1. PtSn2S3Se3 (P3m1, no. 156), under 2 GPa: r2SCAN+D3(BJ) (remark: without LO-TO splitting) highest zone-center phonon frequency 348 cm-1
2. BiYMn2O6 (R3, no. 146): DFT-r2SCAN (remark: without LO-TO splitting) highest zone-center phonon frequency 534 cm-1
3. InGaPAs (R3m): DFT-r2SCAN (remark: without LO-TO splitting) highest zone-center phonon frequency 358 cm-1
4. ZnRh2Ir (Cmmm, no. 65): MACE-MPA-0 (machine-learned potential) (remark: without LO-TO splitting) highest zone-center phonon frequency 212 cm-1